Compound & Space group & Case & Method & Remark & Result \\
\hline
Cs2Te3(100) surface & Immm, no. 71 & d_slab = 4.4 Å & TASK & - & conduction band minimum below the vacuum level 1.7 eV \\
Ba2CdH6 & I4/mmm, no. 139 & neutral Cd-on-Ba antisite, vs. pure elements, 36 atoms/cell & PBEsol+D3(BJ) & doubtful: it includes the strain energy of another functional's geometry & E_form 3.4 eV \\
Hf2PtSi2 & P4/mbm, no. 127 & neutral Pt vacancy defect, vs. pure elements, 40 atoms/cell & PET-OMAD-S (machine-learned potential) & - & E_form 3.5 eV \\
Hf4CN3 & P-3m1 & (10-10) surface, 10.9 Å film & DFT (PBEsol) & - & electronic density of states near the Fermi level (within about 0.2 eV) 0.348 states/eV per atom \\
Sr4SnO6 & R-3c, no. 167 & substitutional In on the Sn site, 1 out of 4 & r2SCAN+rVV10 & doubtful: it includes the strain energy of another functional's geometry & substitution energy E_sub 2.5 eV \\
RuCu4Al5 & Cm & neutral Al vacancy (next to 5 Al, 4 Cu and 2 Ru), 30-atom cell & DFT (PBEsol) & - & electronic density of states near the Fermi level (within about 0.4 eV) 0.360 states/eV per atom \\
Li4ZnN2 & R-3m, no. 166 & - & DFT (PBEsol) & - & incompressibility 69 GPa \\
Ba3SnCl2 & Immm, no. 71 & - & DFT (PBEsol) & - & atomic volume 36 Å³/atom \\
Hf2TiC2(001) surface & C2/m, no. 12 & d_slab = 5.9 Å & r2SCAN+rVV10 & - & WF 2.9 eV \\
silver nickelate (AgNiO2) & C2/m, no. 12 & (100) surface plane, d_slab = 15.6 Å & DFT (PBEsol) & - & calculated VBM–CBM gap 0.0 eV \\
SnGe11 & P31m, no. 157 & neutral Ge vacancy defect (site 3 of 5), 36-atom supercell & DFT (PBEsol) & - & calculated electronic gap between occupied and empty levels 0.000 eV \\
CoNiCu2 & P-6m2 & (11-20) surface, 7.4 Å film & DFT (LDA) & - & total magnetic moment per atom 0.5 μ_B/atom \\
manganese disulfide (MnS2) & - & free-standing 2D crystal & PBEsol+SOC & - & largest atomic spin magnetic moment 2.917 Bohr magnetons; maximum absolute site-resolved orbital moment m_orb 0.002 Bohr magnetons \\
PtCuAl4(001) surface & C2/m, no. 12 & d_slab = 14.1 Å & DFT (r2SCAN) & - & E_surf 1.9 J m⁻² \\
Pb4SnS2Se3 & R3m & Bi substituting for Se (site 3 of 3), 1 in 12 & DFT (r2SCAN) & - & unit-cell edge length a 4.294 Å; unit cell dimension c 52.98 Å; average distance from the impurity site to the 6 nearest atoms 3.116 Å; lattice volume change on a per-atom basis 1.151 % \\
CaZn & R-3m, no. 166 & - & DFT (r2SCAN) & - & unit-cell edge length a 4.374 Å; unit cell dimension c 20.96 Å \\
ScHfGe4(110) surface & Amm2, no. 38 & d_slab = 8.0 Å & hybrid DFT (HSE06) & doubtful: it includes the strain energy of another functional's geometry & E_surf 1.3 J m⁻² \\
ZnC & P6_3/mmc, no. 194 & substitutional Ni on the Zn site, doped with 6.25% nickel & DFT (LDA) & - & electronic density of states near the Fermi level (within about 0.4 eV) 0.176 states/eV per atom \\
Ir4SnPb3 & Imm2 & - & DFT (r2SCAN) & - & enthalpy of formation 0.1 eV per atom \\
MgTi3O6 & R-3 & (11-20) surface, 5.2 Å film & HISS & - & calculated VBM–CBM gap 2.2 eV \\
Al5P2AsSb2(100) surface & Imm2, no. 44 & d_slab = 4.1 Å & hybrid DFT (HSE06) & - & E_vac − E_VBM 6.1 eV \\
MgZn2O3 & Amm2, no. 38 & substitutional Mn on the Zn site (site 3 of 4), 1 out of 8 & rVV10 & - & net magnetic moment of the simulation cell (spin only) 4.938 Bohr magnetons; largest atomic spin magnetic moment 4.069 Bohr magnetons \\
YCu4Al2 & I4/mmm & (101) surface, 4.0 Å film & DFT (r2SCAN) & - & mean nearest-neighbor separation 2.494 Å; distance between the top and bottom atomic planes of the slab 2.288 Å; shortest nearest-neighbor distance 2.389 Å \\
Ti2ZnN(001) surface & Cmcm, no. 63 & d_slab = 6.2 Å & DFT (r2SCAN) & - & WF 3.8 eV \\
Sr2RuFeO6 & C2/m, no. 12 & neutral Fe vacancy defect, vs. pure elements, 40 atoms/cell & r2SCAN+rVV10 & doubtful: it includes the strain energy of another functional's geometry & E_form 6.0 eV \\
Ag2HgBr4 & I-4 & - & SCAN+rVV10 & - & calculated VBM–CBM gap 1.4 eV \\
ordered NbAs0.375P0.625 & Pmm2, no. 25 & substitutional Ta on the Nb site (site 8 of 8), doped with 6.25% tantalum & hybrid DFT (HSE06) & - & electronic density of states near the Fermi level (within about 0.4 eV) 0.151 states/eV per atom \\
hafnium disulfide (HfS2) & R-3m, no. 166 & free-standing 2D crystal, 4-layer slab & r2SCAN+D3(BJ) & - & E_vac − E_VBM 6.7 eV \\
Ti2V2Mn & I4/mmm, no. 139 & - & HISS & - & electronic density of states near the Fermi level (within about 0.2 eV) 0.475 states/eV per atom \\
Sr2Ag6In & P-3m1, no. 164 & - & PET-OMAD-S (machine-learned potential) & - & isotropic shear modulus μ (Hill approximation) 14.50 GPa; aggregate Young's modulus Y (VRH) 40.18 GPa; stiffness matrix element C11 73.34 GPa; stiffness matrix element C12 42.28 GPa; stiffness matrix element C13 55.43 GPa; stiffness matrix element C33 82.69 GPa \\
HgZnSeTe(100) surface & Pmn2_1, no. 31 & d_slab = 8.5 Å & DFT (PBEsol) & - & E_vac − E_VBM 5.2 eV \\
Hf2Co3Si4(001) surface & P2_1/c, no. 14 & d_slab = 7.2 Å & hybrid DFT (HSE06) & - & electronic density of states near the Fermi level (within about 0.2 eV) 0.350 states/eV per atom \\